Relaxed structures from a DFT study of CHCHCHCHCHCH adsorbed on Rh(100)

They can include metastable forms and reference structures, such as a clean host or a free molecule. Learned potentials proposed many of the starting structures, and made any amorphous part.

A slab (C6H6Rh80), relaxed in rev-vdW-DF2 with the first 48 atoms held:
92
Lattice="10.7803 0 0 0 10.7803 0 0 0 22.5" pbc="T T F"
Rh 0 0 6
Rh 2.695 0 6
Rh 5.39 0 6
Rh 8.085 0 6
Rh 0 2.695 6
Rh 2.695 2.695 6
Rh 5.39 2.695 6
Rh 8.085 2.695 6
Rh 0 5.39 6
Rh 2.695 5.39 6
Rh 5.39 5.39 6
Rh 8.085 5.39 6
Rh 0 8.085 6
Rh 2.695 8.085 6
Rh 5.39 8.085 6
Rh 8.085 8.085 6
Rh 1.347 1.347 7.906
Rh 4.043 1.347 7.906
Rh 6.738 1.347 7.906
Rh 9.433 1.347 7.906
Rh 1.347 4.043 7.906
Rh 4.043 4.043 7.906
Rh 6.738 4.043 7.906
Rh 9.433 4.043 7.906
Rh 1.347 6.738 7.906
Rh 4.043 6.738 7.906
Rh 6.738 6.738 7.906
Rh 9.433 6.738 7.906
Rh 1.347 9.433 7.906
Rh 4.043 9.433 7.906
Rh 6.738 9.433 7.906
Rh 9.433 9.433 7.906
Rh 0 0 9.811
Rh 2.695 0 9.811
Rh 5.39 0 9.811
Rh 8.085 0 9.811
Rh 0 2.695 9.811
Rh 2.695 2.695 9.811
Rh 5.39 2.695 9.811
Rh 8.085 2.695 9.811
Rh 0 5.39 9.811
Rh 2.695 5.39 9.811
Rh 5.39 5.39 9.811
Rh 8.085 5.39 9.811
Rh 0 8.085 9.811
Rh 2.695 8.085 9.811
Rh 5.39 8.085 9.811
Rh 8.085 8.085 9.811
Rh 1.35 1.35 11.742
Rh 4.041 1.344 11.731
Rh 6.738 1.345 11.731
Rh 9.44 1.335 11.739
Rh 1.345 4.041 11.742
Rh 6.737 4.045 11.731
Rh 9.435 4.046 11.731
Rh 4.035 4.055 11.739
Rh 1.343 6.731 11.735
Rh 4.049 6.734 11.727
Rh 6.743 6.733 11.731
Rh 9.432 6.739 11.736
Rh 1.352 9.44 11.735
Rh 4.043 9.431 11.736
Rh 6.732 9.437 11.731
Rh 9.426 9.437 11.727
Rh 2.715 2.686 13.537
Rh 10.76 2.704 13.537
Rh 5.405 8.084 13.549
Rh 8.07 8.087 13.549
Rh 5.37 0 13.558
Rh 8.071 0 13.554
Rh 5.391 2.693 13.552
Rh 8.084 2.697 13.552
Rh 5.404 5.39 13.554
Rh 8.105 5.39 13.558
Rh 2.701 8.07 13.568
Rh 10.775 8.1 13.568
Rh 10.728 0.017 13.681
Rh 2.747 5.373 13.681
Rh 10.777 5.396 13.654
Rh 2.698 10.775 13.654
C 1.411 0.049 15.197
C 1.284 5.341 15.197
C 2.025 7.795 15.552
C 0.67 8.376 15.552
C 2.186 6.348 15.658
C 0.51 9.823 15.658
H 1.465 0.976 15.789
H 1.231 4.415 15.789
H 10.687 7.791 16.088
H 2.788 8.38 16.089
H 2.962 6.026 16.366
H 10.514 10.145 16.367

A slab (C6H6Rh80), relaxed in rev-vdW-DF2 with the first 48 atoms held:
92
Lattice="10.7803 0 0 0 10.7803 0 0 0 22.5" pbc="T T F"
Rh 0 0 6
Rh 2.695 0 6
Rh 5.39 0 6
Rh 8.085 0 6
Rh 0 2.695 6
Rh 2.695 2.695 6
Rh 5.39 2.695 6
Rh 8.085 2.695 6
Rh 0 5.39 6
Rh 2.695 5.39 6
Rh 5.39 5.39 6
Rh 8.085 5.39 6
Rh 0 8.085 6
Rh 2.695 8.085 6
Rh 5.39 8.085 6
Rh 8.085 8.085 6
Rh 1.347 1.347 7.906
Rh 4.043 1.347 7.906
Rh 6.738 1.347 7.906
Rh 9.433 1.347 7.906
Rh 1.347 4.043 7.906
Rh 4.043 4.043 7.906
Rh 6.738 4.043 7.906
Rh 9.433 4.043 7.906
Rh 1.347 6.738 7.906
Rh 4.043 6.738 7.906
Rh 6.738 6.738 7.906
Rh 9.433 6.738 7.906
Rh 1.347 9.433 7.906
Rh 4.043 9.433 7.906
Rh 6.738 9.433 7.906
Rh 9.433 9.433 7.906
Rh 0 0 9.811
Rh 2.695 0 9.811
Rh 5.39 0 9.811
Rh 8.085 0 9.811
Rh 0 2.695 9.811
Rh 2.695 2.695 9.811
Rh 5.39 2.695 9.811
Rh 8.085 2.695 9.811
Rh 0 5.39 9.811
Rh 2.695 5.39 9.811
Rh 5.39 5.39 9.811
Rh 8.085 5.39 9.811
Rh 0 8.085 9.811
Rh 2.695 8.085 9.811
Rh 5.39 8.085 9.811
Rh 8.085 8.085 9.811
Rh 9.425 1.345 11.731
Rh 1.334 1.352 11.739
Rh 4.018 1.363 11.742
Rh 6.741 1.353 11.735
Rh 1.351 4.042 11.746
Rh 4.046 4.046 11.735
Rh 6.74 4.041 11.743
Rh 9.432 4.037 11.743
Rh 1.348 6.733 11.727
Rh 4.048 6.748 11.713
Rh 6.751 6.736 11.725
Rh 9.444 6.724 11.734
Rh 1.352 9.432 11.727
Rh 4.037 9.441 11.729
Rh 6.739 9.431 11.727
Rh 9.428 9.423 11.725
Rh 5.376 2.678 13.537
Rh 5.395 5.422 13.522
Rh 0.004 8.093 13.545
Rh 5.393 8.093 13.547
Rh 10.774 10.745 13.543
Rh 8.077 10.755 13.55
Rh 2.69 0 13.557
Rh 10.761 2.62 13.622
Rh 2.728 5.434 13.628
Rh 0.006 5.451 13.586
Rh 2.701 8.078 13.551
Rh 8.085 8.065 13.556
Rh 5.385 10.779 13.55
Rh 8.037 2.62 13.693
Rh 2.707 2.68 13.703
Rh 8.104 5.397 13.652
C 7.877 4.145 15.188
C 2.85 4.192 15.185
C 0.344 3.799 15.365
H 0.097 4.904 15.473
C 1.738 3.419 15.611
C 10.087 2.851 15.683
H 6.912 4.31 15.697
C 8.662 3.098 15.754
H 3.764 4.184 15.794
H 10.411 1.946 16.21
H 1.89 2.648 16.381
H 8.144 2.457 16.48

A slab (C6H6Rh80), relaxed in rev-vdW-DF2 with the first 48 atoms held:
92
Lattice="10.7803 0 0 0 10.7803 0 0 0 22.5" pbc="T T F"
Rh 0 0 6
Rh 2.695 0 6
Rh 5.39 0 6
Rh 8.085 0 6
Rh 0 2.695 6
Rh 2.695 2.695 6
Rh 5.39 2.695 6
Rh 8.085 2.695 6
Rh 0 5.39 6
Rh 2.695 5.39 6
Rh 5.39 5.39 6
Rh 8.085 5.39 6
Rh 0 8.085 6
Rh 2.695 8.085 6
Rh 5.39 8.085 6
Rh 8.085 8.085 6
Rh 1.347 1.347 7.906
Rh 4.043 1.347 7.906
Rh 6.738 1.347 7.906
Rh 9.433 1.347 7.906
Rh 1.347 4.043 7.906
Rh 4.043 4.043 7.906
Rh 6.738 4.043 7.906
Rh 9.433 4.043 7.906
Rh 1.347 6.738 7.906
Rh 4.043 6.738 7.906
Rh 6.738 6.738 7.906
Rh 9.433 6.738 7.906
Rh 1.347 9.433 7.906
Rh 4.043 9.433 7.906
Rh 6.738 9.433 7.906
Rh 9.433 9.433 7.906
Rh 0 0 9.811
Rh 2.695 0 9.811
Rh 5.39 0 9.811
Rh 8.085 0 9.811
Rh 0 2.695 9.811
Rh 2.695 2.695 9.811
Rh 5.39 2.695 9.811
Rh 8.085 2.695 9.811
Rh 0 5.39 9.811
Rh 2.695 5.39 9.811
Rh 5.39 5.39 9.811
Rh 8.085 5.39 9.811
Rh 0 8.085 9.811
Rh 2.695 8.085 9.811
Rh 5.39 8.085 9.811
Rh 8.085 8.085 9.811
Rh 1.341 1.335 11.742
Rh 9.427 1.35 11.745
Rh 4.027 1.363 11.73
Rh 6.735 1.361 11.723
Rh 1.355 4.035 11.73
Rh 4.052 4.043 11.741
Rh 6.728 4.027 11.745
Rh 9.433 4.041 11.731
Rh 1.346 6.743 11.721
Rh 4.046 6.733 11.727
Rh 6.746 6.732 11.731
Rh 9.428 6.735 11.732
Rh 4.027 9.426 11.719
Rh 6.757 9.428 11.72
Rh 9.444 9.431 11.729
Rh 1.353 9.446 11.75
Rh 10.777 2.702 13.548
Rh 2.686 5.423 13.538
Rh 5.399 5.402 13.548
Rh 10.778 5.388 13.549
Rh 5.397 8.069 13.535
Rh 5.385 10.749 13.485
Rh 2.647 2.739 13.626
Rh 8.058 2.681 13.642
Rh 8.09 5.378 13.553
Rh 0.002 8.086 13.554
Rh 2.697 8.082 13.553
Rh 8.093 8.1 13.554
Rh 10.769 10.773 13.559
Rh 2.73 0.015 13.661
Rh 8.062 0.024 13.654
Rh 5.399 2.698 13.842
C 7.548 1.337 15.125
C 3.912 2.94 15.202
C 5.248 0.305 15.514
C 6.143 1.505 15.518
C 3.795 0.445 15.613
C 3.21 1.772 15.644
H 3.87 3.867 15.792
H 8.313 1.491 15.91
H 5.665 10.173 15.967
H 3.27 10.442 16.172
H 2.329 1.894 16.286
H 5.989 2.179 16.382

A slab (C6H6Rh80), relaxed in rev-vdW-DF2 with the first 48 atoms held:
92
Lattice="10.7803 0 0 0 10.7803 0 0 0 22.5" pbc="T T F"
Rh 0 0 6
Rh 2.695 0 6
Rh 5.39 0 6
Rh 8.085 0 6
Rh 0 2.695 6
Rh 2.695 2.695 6
Rh 5.39 2.695 6
Rh 8.085 2.695 6
Rh 0 5.39 6
Rh 2.695 5.39 6
Rh 5.39 5.39 6
Rh 8.085 5.39 6
Rh 0 8.085 6
Rh 2.695 8.085 6
Rh 5.39 8.085 6
Rh 8.085 8.085 6
Rh 1.347 1.347 7.906
Rh 4.043 1.347 7.906
Rh 6.738 1.347 7.906
Rh 9.433 1.347 7.906
Rh 1.347 4.043 7.906
Rh 4.043 4.043 7.906
Rh 6.738 4.043 7.906
Rh 9.433 4.043 7.906
Rh 1.347 6.738 7.906
Rh 4.043 6.738 7.906
Rh 6.738 6.738 7.906
Rh 9.433 6.738 7.906
Rh 1.347 9.433 7.906
Rh 4.043 9.433 7.906
Rh 6.738 9.433 7.906
Rh 9.433 9.433 7.906
Rh 0 0 9.811
Rh 2.695 0 9.811
Rh 5.39 0 9.811
Rh 8.085 0 9.811
Rh 0 2.695 9.811
Rh 2.695 2.695 9.811
Rh 5.39 2.695 9.811
Rh 8.085 2.695 9.811
Rh 0 5.39 9.811
Rh 2.695 5.39 9.811
Rh 5.39 5.39 9.811
Rh 8.085 5.39 9.811
Rh 0 8.085 9.811
Rh 2.695 8.085 9.811
Rh 5.39 8.085 9.811
Rh 8.085 8.085 9.811
Rh 1.341 1.347 11.742
Rh 4.035 1.346 11.73
Rh 6.745 1.351 11.724
Rh 1.355 4.04 11.73
Rh 6.734 4.041 11.722
Rh 9.434 4.039 11.745
Rh 4.039 4.053 11.741
Rh 1.358 6.727 11.718
Rh 4.037 6.741 11.744
Rh 6.736 6.731 11.727
Rh 9.418 6.73 11.714
Rh 1.349 9.434 11.738
Rh 4.045 9.434 11.735
Rh 6.743 9.428 11.724
Rh 9.425 9.45 11.724
Rh 9.456 1.342 11.759
Rh 5.412 0.009 13.541
Rh 8.073 0.017 13.546
Rh 5.394 2.697 13.55
Rh 0.037 8.061 13.525
Rh 5.388 8.081 13.538
Rh 2.721 0.05 13.633
Rh 0.008 2.705 13.563
Rh 2.695 2.715 13.552
Rh 8.079 2.698 13.555
Rh 2.682 5.413 13.562
Rh 5.405 5.387 13.555
Rh 10.751 5.398 13.642
Rh 8.006 8.119 13.602
Rh 8.105 5.417 13.665
Rh 2.703 8.121 13.672
Rh 10.768 10.747 13.678
C 9.436 6.051 15.085
C 9.507 7.515 15.224
C 2.618 9.484 15.188
H 8.543 8.095 15.474
C 10.73 8.209 15.576
C 0.1 9.673 15.615
C 1.447 10.196 15.646
H 3.509 9.524 15.834
H 9.431 5.421 15.993
H 0.76 7.612 16.01
H 10.097 10.257 16.12
H 1.614 0.288 16.289
